{"formula": "Fe3Al2Si4", "sg": "Cmcm", "case": "hole transport", "xc": "r2SCAN with spin–orbit coupling", "remark": "The undoped crystal's own electrons and holes change the coefficient by 10 μV/K or more up to 10²¹ per cm³ at 300 K, up to 10²¹ at 600 K and up to 10²¹ at 900 K, and the second set's often at heavier doping and lower temperature too. Those values hang on the overlap, and on giving electrons and holes the same relaxation time", "Seebeck coefficient at 600 K (doping 1e+18 per cm³) [μV/K]": 2, "Seebeck coefficient at 600 K (doping 1e+19 per cm³) [μV/K]": 2, "Seebeck coefficient at 600 K (doping 1e+20 per cm³) [μV/K]": 2, "Seebeck coefficient at 600 K (doping 1e+21 per cm³) [μV/K]": 1}
{"formula": "monoclinic SiP2O7", "sg": "P21/c", "case": "electrons", "xc": "HSE06 with spin–orbit coupling", "Seebeck coefficient at 600 K (doping 1e+18 per cm³) [μV/K]": -503, "Seebeck coefficient at 600 K (doping 1e+19 per cm³) [μV/K]": -307, "Seebeck coefficient at 600 K (doping 1e+20 per cm³) [μV/K]": -132}
{"formula": "ZnGeSe2", "sg": "P3m1", "case": "hole transport", "xc": "r2SCAN with spin–orbit coupling", "Seebeck coefficient at 600 K (doping 1e+18 per cm³) [μV/K]": 630, "Seebeck coefficient at 600 K (doping 1e+19 per cm³) [μV/K]": 433, "Seebeck coefficient at 600 K (doping 1e+20 per cm³) [μV/K]": 242, "Seebeck coefficient at 600 K (doping 1e+21 per cm³) [μV/K]": 88}
{"formula": "RbPbPS4", "sg": "P212121", "case": "holes", "xc": "HSE06 with spin–orbit coupling", "Seebeck coefficient at 600 K (doping 1e+18 per cm³) [μV/K]": 754, "Seebeck coefficient at 600 K (doping 1e+19 per cm³) [μV/K]": 556, "Seebeck coefficient at 600 K (doping 1e+20 per cm³) [μV/K]": 358, "Seebeck coefficient at 600 K (doping 1e+21 per cm³) [μV/K]": 160}
{"formula": "AgCuInGaTe4", "sg": "I-4", "case": "hole transport", "xc": "HSE06 with spin–orbit coupling", "Seebeck coefficient at 600 K (doping 1e+18 per cm³) [μV/K]": 531, "Seebeck coefficient at 600 K (doping 1e+19 per cm³) [μV/K]": 336, "Seebeck coefficient at 600 K (doping 1e+20 per cm³) [μV/K]": 160, "Seebeck coefficient at 600 K (doping 1e+21 per cm³) [μV/K]": 57}
{"formula": "PrAsS", "sg": "Pnma", "case": "hole transport", "xc": "hybrid DFT (HSE06)", "Seebeck coefficient at 600 K (doping 1e+18 per cm³) [μV/K]": -22, "Seebeck coefficient at 600 K (doping 1e+19 per cm³) [μV/K]": 57, "Seebeck coefficient at 600 K (doping 1e+20 per cm³) [μV/K]": 49}
{"formula": "Ruddlesden-Popper Ba2ZrS4", "case": "CB electrons", "xc": "HSE06 with spin–orbit coupling", "Seebeck coefficient at 600 K (doping 1e+18 per cm³) [μV/K]": -510, "Seebeck coefficient at 600 K (doping 1e+19 per cm³) [μV/K]": -312, "Seebeck coefficient at 600 K (doping 1e+20 per cm³) [μV/K]": -119}
{"formula": "BaSi(PO4)2", "sg": "C2/m", "case": "hole transport", "xc": "r2SCAN with spin–orbit coupling", "Seebeck coefficient at 600 K (doping 1e+18 per cm³) [μV/K]": 752, "Seebeck coefficient at 600 K (doping 1e+19 per cm³) [μV/K]": 554, "Seebeck coefficient at 600 K (doping 1e+20 per cm³) [μV/K]": 355, "Seebeck coefficient at 600 K (doping 1e+21 per cm³) [μV/K]": 159}
{"formula": "Hg3Te2Br2", "sg": "I2_13", "case": "CB electrons", "xc": "HSE06 with spin–orbit coupling", "Seebeck coefficient at 600 K (doping 1e+18 per cm³) [μV/K]": -591, "Seebeck coefficient at 600 K (doping 1e+19 per cm³) [μV/K]": -394, "Seebeck coefficient at 600 K (doping 1e+20 per cm³) [μV/K]": -205, "Seebeck coefficient at 600 K (doping 1e+21 per cm³) [μV/K]": -71}
{"formula": "Sr2Mg(BO3)2", "sg": "R-3m", "case": "electrons", "xc": "r2SCAN with spin–orbit coupling", "Seebeck coefficient at 600 K (doping 1e+18 per cm³) [μV/K]": -507, "Seebeck coefficient at 600 K (doping 1e+19 per cm³) [μV/K]": -311, "Seebeck coefficient at 600 K (doping 1e+20 per cm³) [μV/K]": -135}
{"formula": "BiInWO6", "sg": "P-31c", "case": "CB electrons", "xc": "r2SCAN with spin–orbit coupling", "Seebeck coefficient at 600 K (doping 1e+18 per cm³) [μV/K]": -622, "Seebeck coefficient at 600 K (doping 1e+19 per cm³) [μV/K]": -424, "Seebeck coefficient at 600 K (doping 1e+20 per cm³) [μV/K]": -233, "Seebeck coefficient at 600 K (doping 1e+21 per cm³) [μV/K]": -78}
{"formula": "SrAl2Ge2O8", "sg": "P-3", "case": "CB electrons", "xc": "r2SCAN with spin–orbit coupling", "Seebeck coefficient at 600 K (doping 1e+18 per cm³) [μV/K]": -480, "Seebeck coefficient at 600 K (doping 1e+19 per cm³) [μV/K]": -285, "Seebeck coefficient at 600 K (doping 1e+20 per cm³) [μV/K]": -114}
{"formula": "Cu3AsSeS3", "sg": "Cm", "case": "hole transport", "xc": "HSE06 with spin–orbit coupling", "Seebeck coefficient at 600 K (doping 1e+18 per cm³) [μV/K]": 248, "Seebeck coefficient at 600 K (doping 1e+19 per cm³) [μV/K]": 426, "Seebeck coefficient at 600 K (doping 1e+20 per cm³) [μV/K]": 252, "Seebeck coefficient at 600 K (doping 1e+21 per cm³) [μV/K]": 104}
{"formula": "cubic indium nitride", "case": "hole transport", "xc": "HSE06 with spin–orbit coupling", "Seebeck coefficient at 600 K (doping 1e+18 per cm³) [μV/K]": 390, "Seebeck coefficient at 600 K (doping 1e+19 per cm³) [μV/K]": 498, "Seebeck coefficient at 600 K (doping 1e+20 per cm³) [μV/K]": 307, "Seebeck coefficient at 600 K (doping 1e+21 per cm³) [μV/K]": 131}
{"formula": "Ag3Cu3P2S8", "sg": "P1", "case": "hole transport", "xc": "HSE06 with spin–orbit coupling", "Seebeck coefficient at 600 K (doping 1e+18 per cm³) [μV/K]": 589, "Seebeck coefficient at 600 K (doping 1e+19 per cm³) [μV/K]": 393, "Seebeck coefficient at 600 K (doping 1e+20 per cm³) [μV/K]": 214, "Seebeck coefficient at 600 K (doping 1e+21 per cm³) [μV/K]": 109}
{"formula": "Na3VO3S", "sg": "R3c", "case": "CB electrons", "xc": "HSE06 with spin–orbit coupling", "remark": "The electrons are so heavy that they may hop rather than move in bands, which the calculation assumes", "Seebeck coefficient at 600 K (doping 1e+18 per cm³) [μV/K]": -836, "Seebeck coefficient at 600 K (doping 1e+19 per cm³) [μV/K]": -638, "Seebeck coefficient at 600 K (doping 1e+20 per cm³) [μV/K]": -440, "Seebeck coefficient at 600 K (doping 1e+21 per cm³) [μV/K]": -241}